Calculated properties

transition-state theory on RPBE with r2SCAN+rVV10's prefactor run on isolated Mo adatom on Ta(110) with 25% In in the top layer (remark: not checked against measurements; the added element's arrangement is assumed; the prefactor is assumed, and may be tenfold off) finished: single-path rate of place exchange between adatom and surface atom at 25 °C = 0.20 s⁻¹, single-path rate of place exchange between adatom and surface atom at 100 °C = 110 s⁻¹, single-path rate of place exchange between adatom and surface atom at 250 °C = 140000 s⁻¹, single-path rate of place exchange between adatom and surface atom at 400 °C = 7.6e+06 s⁻¹
PBEsol + Kubo-Greenwood run on orthorhombic nickel monosilicide (Pnma), randomly distributed C_Si substitutional defects, Si-site fraction 12%, overall site fraction 6.2/100, no phonons, direction-averaged (remark: not checked against measurements; over 15% unsure, as the sampled cells differ) finished: residual resistivity ρ0 = 56.7 uOhm cm, residual electrical resistivity normalized by defect concentration = 9.1 μΩ cm per % of sites